Simulation summary

r²SCAN gives He trapped at a vacancy of Ni in Ni2Al3 (P-3m1) (He next to 8 Al and 5 Ni) a lowest of the three local vibrational mode energies of He (host atoms fixed) of 48 meV, an intermediate ħω of the three localized He modes in a rigid host lattice of 65 meV and a highest vibrational mode energy ħω of He (host atoms fixed) of 69 meV.

r²SCAN predicts that helium trapped by the ruthenium vacancy in RuSi (Pm-3m) (He coordinated by 8 Si and 6 Ru) has a lowest of the three local vibrational mode energies of He (host atoms fixed) of 78 meV, an intermediate ħω of the three localized He modes in a rigid host lattice of 78 meV and a highest vibrational mode energy ħω of He (host atoms fixed) of 78 meV.